DFT results

- Ba2 Mn1 O3 in C2/c, No. 15: r²SCAN+U incompressibility 75 GPa
- Ga2 O9 Tb4 in P2<sub>1</sub>/c, No. 14: DFT-r2SCAN incompressibility 136 GPa